Σ19 (331)[1-10] symmetric tilt grain boundary in rock-salt MgO
functional: DFT (PBEsol)
remark: from thin grains and few k-points, so it can be tenths of an eV off
highest occupied level minus bulk valence band maximum: 0.03 eV
energy of the lowest empty state relative to the bulk conduction-band edge: -1.42 eV

Σ29 (730)[001] symmetric tilt grain boundary in diamond-cubic Si
functional: DFT (PBEsol)
remark: from thin grains and few k-points, so it can be tenths of an eV off
highest occupied level minus bulk valence band maximum: -0.11 eV
energy of the lowest empty state relative to the bulk conduction-band edge: 0.14 eV

the (221) twin boundary in monoclinic HfO2
functional: r2SCAN meta-GGA
remark: from thin grains and few k-points, so it can be tenths of an eV off; the two grains' band edges are offset, which narrows the gap
highest occupied level minus bulk valence band maximum: -0.02 eV
energy of the lowest empty state relative to the bulk conduction-band edge: -0.06 eV

[010](301) symmetrical tilt boundary in rutile-type SnO₂
functional: DFT (PBEsol)
remark: from thin grains and few k-points, so it can be tenths of an eV off
highest occupied level minus bulk valence band maximum: -0.05 eV
energy of the lowest empty state relative to the bulk conduction-band edge: 0.04 eV

Σ29 (423)[11-2] symmetric tilt grain boundary in diamond-cubic C
functional: r2SCAN meta-GGA
remark: from thin grains and few k-points, so it can be tenths of an eV off
highest occupied level minus bulk valence band maximum: -0.20 eV
energy of the lowest empty state relative to the bulk conduction-band edge: 0.03 eV

Σ9 (221)[1-10] symmetric tilt grain boundary in diamond-cubic Ge
functional: r2SCAN meta-GGA
remark: from thin grains and few k-points, so it can be tenths of an eV off
highest occupied level minus bulk valence band maximum: -0.09 eV
energy of the lowest empty state relative to the bulk conduction-band edge: 0.26 eV